Br6H2Si [C2/c] by DFT-HSE06 -> calculated band gap 5.29 eV
FO4PZn2 [C2/c] by DFT-HSE06 -> calculated band gap 5.49 eV